Simulation summary

With PBEsol, we obtain for CsKMnF6 (F-43m, cubic) (remark: doubtful) a m_h* (harmonic average over directions) of 8.890 m_e.

Calculations on K2AgVS4 (Fddd, orthorhombic) with revPBE yield a m_h* (harmonic average over directions) of 1.476 m_e.

With GFN1-xTB (tight binding), we obtain for HfTi3O8 (C222, orthorhombic) (-1% biaxial strain parallel to (001)) (remark: doubtful) a m_h* (harmonic average over directions) of 3.334 m_e.

With LDA, we obtain for Ga2AlN3 (R3) a m_h* (harmonic average over directions) of 0.518 m_e.

Calculations on CdMnTi2O6 (R3) with PBE (remark: doubtful) yield a m_h* (harmonic average over directions) of 3.721 m_e.

With GLLB-SC, we obtain for phosphorus triiodide (PI3) (P63, hexagonal) (remark: doubtful) a m_h* (harmonic average over directions) of 1.831 m_e.

With mBJ, we obtain for wurtzite mercury sulfide (in the unit cell of CdS) a m_h* (harmonic average over directions) of 0.248 m_e.

Calculations on B4 magnesium oxide (1.5 GPa) with PW91 yield a m_h* (harmonic average over directions) of 0.873 m_e.

With LDA, we obtain for zirconium titanate (ZrTiO4) (Pmn21, orthorhombic) (-1% biaxial strain parallel to (001)) a m_h* (harmonic average over directions) of 3.528 m_e.

Calculations on Ba2SrTi3O9 (Cmmm) with PBE (remark: doubtful) yield a m_h* (harmonic average over directions) of 1.178 m_e.

With PBEsol, we obtain for Pb2TiHfO6 (Amm2) a m_h* (harmonic average over directions) of 0.532 m_e.

Calculations on RbKNb2O6 (P4/mmm, tetragonal) with PBE (remark: doubtful) yield a m_h* (harmonic average over directions) of 1.518 m_e.

Calculations on TaVO5 (P21/m, monoclinic) with r2SCAN yield a m_h* (harmonic average over directions) of 2.421 m_e.

Calculations on Na4SeSO8 (F222, orthorhombic) (uniaxially strained by -2.4% along [100]) with r2SCAN (remark: doubtful) yield a m_h* (harmonic average over directions) of 4.835 m_e.

Calculations on zinc-blende CdS (F-43m) with LDA yield a m_h* (harmonic average over directions) of 0.253 m_e, a polycrystalline shear modulus in the Voigt-Reuss-Hill approximation of 18.58 GPa, a Young's modulus (Voigt–Reuss–Hill average) of 51.10 GPa, a stiffness matrix element C11 of 81.68 GPa and a stiffness matrix element C12 of 61.25 GPa. In experiments on CdS (P63mc), the shear modulus is 15 GPa and the Young's modulus is 42 GPa. In experiments on CdS (wurtzite, zincblende), the hole mass is 0.8 m_e (300 K).

With PBEsol, we obtain for SnHf2SiO8 (Pmmn, orthorhombic) a m_h* (harmonic average over directions) of 1.995 m_e and an E − E(Immm ordering) of 7.699 meV/atom.